{"compound": "CaMo6Se8", "space_group": "R-3", "method": "r²SCAN", "absorptive part of the interband relative permittivity at 0.5 eV": 10, "absorptive part of the interband relative permittivity at 0.75 eV": 8.7, "absorptive part of the interband relative permittivity at 1 eV": 4.9, "absorptive part of the interband relative permittivity at 1.25 eV": 3.4, "absorptive part of the interband relative permittivity at 1.5 eV": 2.4, "absorptive part of the interband relative permittivity at 2 eV": 5.2}
{"compound": "EuO8Tc2", "space_group": "P-3m1", "system": "Mössbauer signal from 151Eu nuclei", "method": "r2SCAN+rVV10", "δ(Eu) relative to EuF3 [mm/s]": -8.0}
{"compound": "SrY2Au2", "space_group": "P4/mbm", "method": "r²SCAN", "absorptive part of the interband relative permittivity at 3 eV": 4.8, "absorptive part of the interband relative permittivity at 5 eV": 7.3}
{"compound": "CuGaLa2", "space_group": "P4/mmm", "method": "r²SCAN", "N(EF) [per eV per atom]": 0.79}
{"compound": "H7Li3Ru", "space_group": "P4_2/mnm", "method": "r²SCAN", "atomic volume [A^3/atom]": 7.9}
{"compound": "FrNaBr2", "space_group": "P4/nmm", "method": "r2SCAN+rVV10", "hole effective mass in the ab plane [mₑ]": 1.2, "m*h,∥c [mₑ]": 21}
{"compound": "CdNi4Tb", "space_group": "F-43m", "method": "r²SCAN", "elastic modulus c11 [GPa]": 221, "elastic modulus c12 [GPa]": 109, "elastic modulus c44 [GPa]": 76.0}
{"compound": "CsI6LaLi2", "space_group": "R-3", "method": "r2SCAN+rVV10", "n(Cs 5p) per atom summed over filled states": 6.0, "band center ε_5p − E_VBM of occupied Cs states [eV]": -7.31, "n(La 5d) per atom summed over filled states": 1.7, "n(La 4f) per atom summed over filled states": 0.2, "band center ε_4f − E_VBM of occupied La states [eV]": -0.64, "n(I 5p) per atom summed over filled states": 5.5}
{"compound": "BiHf3", "space_group": "Cmcm", "method": "r²SCAN", "Hf–Hf nearest-neighbor distance [angstrom]": 2.99, "nearest-neighbour Hf–Bi distance [angstrom]": 3.05}
{"compound": "IrLa2Pd3Sn4", "space_group": "P-4m2", "method": "r²SCAN", "nearest-neighbour Pd–Sn distance [angstrom]": 2.61, "nearest-neighbour Ir–Sn distance [angstrom]": 2.66, "nearest-neighbour La–Ir distance [angstrom]": 3.47}
{"compound": "IrNiRh6", "space_group": "C2/m", "method": "r²SCAN", "magnetization M [Bohr magnetons per atom]": 0.00}
{"compound": "Ba4I2SbTe", "space_group": "P2/m", "method": "r2SCAN+rVV10", "formation enthalpy [eV per atom]": -1.79}
{"compound": "Ba3Cu2Mg2P4", "space_group": "P-3m1", "method": "r²SCAN", "mean Bader charge on barium atoms [e]": 1.32, "mean Bader charge on magnesium atoms [e]": 1.60, "mean Bader charge on copper atoms [e]": 0.00, "mean Bader charge on phosphorus atoms [e]": -1.79}
{"compound": "Ca2OTe", "space_group": "P4/nmm", "method": "r²SCAN", "Eg (r2SCAN, no SOC) [eV]": 2.29}
{"compound": "AsHf4Si", "space_group": "P4/mcc", "method": "r²SCAN", "n(Hf 5d) per atom summed over filled states": 3.1, "occupied Hf 5d band centre relative to EF [eV]": -2.08, "n(Si 3p) per atom summed over filled states": 3.0, "occupied Si 3p band centre relative to EF [eV]": -3.61, "n(As 4s) per atom summed over filled states": 1.5, "occupied As 4s band centre relative to EF [eV]": -12.48}
{"compound": "rock-salt lutetium monotelluride", "space_group": "Fm-3m", "method": "r2SCAN+rVV10", "n(Lu 5d) per atom summed over filled states": 2.4, "n(Lu 4f) per atom summed over filled states": 14, "occupied Lu 4f band centre relative to EF [eV]": -6.62, "n(Te 5s) per atom summed over filled states": 1.6, "occupied Te 5s band centre relative to EF [eV]": -13.42, "n(Te 5p) per atom summed over filled states": 4.4}